DFT-r2SCAN gives an arsenic-on-tin substitution (As<sub>Sn</sub>) in YNiSn in P31m, No. 157 (1 of 9 replaced) a DOS within ~0.4 eV of E<sub>F</sub> of 0.395 states/eV per atom. DFT (LDA) gives a carbon-on-germanium substitution (C<sub>Ge</sub>) (site 4 of 8) in ordered Sn<sub>0.1</sub>Ge<sub>0.8</sub>Si<sub>0.1</sub> in R3m, No. 160 (1 of 24 replaced) a DOS within ~0.4 eV of E<sub>F</sub> of 0.096 states/eV per atom. DFT-HSE06 gives a neutral Al-on-Mo antisite in MoIr5Al4 in P4/mmm (40-atom cell) a DOS within ~0.4 eV of E<sub>F</sub> of 0.183 states/eV per atom. r²SCAN-L gives a neutral strontium-site vacancy (V<sub>Sr</sub>) (18-fold site) in Sr<sub>5</sub>Ga<sub>9</sub> in C2/m, No. 12 (42-atom simulation cell) a DOS within ~0.4 eV of E<sub>F</sub> of 0.387 states/eV per atom. DFT-PBEsol predicts that TaNbFe<sub>2</sub>B<sub>2</sub> in Amm2, No. 38 has a DOS within ~0.4 eV of E<sub>F</sub> of 0.418 states/eV per atom, a spin polarization P close to the Fermi level of -9.50 % and a highest spin moment of any atom of 2.135 Bohr magnetons. DFT-r2SCAN predicts that an indium-on-gallium substitution (In<sub>Ga</sub>) in Sc<sub>4</sub>Pt<sub>3</sub>Ga in R-3m, No. 166 (1 of 4 replaced) has a DOS within ~0.4 eV of E<sub>F</sub> of 0.569 states/eV per atom. rSCAN gives a neutral Al vacancy in Pt7Al in Fm-3m (32-atom cell) a DOS within ~0.4 eV of E<sub>F</sub> of 0.981 states/eV per atom. r²SCAN+SOC predicts that Si6CGe5 in Pm has a DOS within ~0.4 eV of E<sub>F</sub> of 0.061 states/eV per atom.